{"compound": "NiPSe", "space_group": "Pbcn", "method": "r²SCAN+rVV10", "density [g/cm³]": 5.46, "energy above competing phases [meV/atom]": 46, "cohesive energy [eV/atom]": 4.07}
{"compound": "OSbTl3", "space_group": "Cm", "method": "r²SCAN+rVV10", "density [g/cm³]": 9.32, "energy above competing phases [meV/atom]": 99, "cohesive energy [eV/atom]": 2.94, "states at Fermi level [per eV per atom]": 0.19}
{"compound": "AgCsS", "space_group": "P4/nmm", "method": "rev-vdW-DF2", "density [g/cm³]": 5.54, "energy above competing phases [meV/atom]": 74}
{"compound": "Ag4O19Ru6", "space_group": "I23", "method": "DFT-r2SCAN", "density [g/cm³]": 6.01, "energy above competing phases [meV/atom]": 93, "cohesive energy [eV/atom]": 4.28, "states at Fermi level [per eV per atom]": 0.44}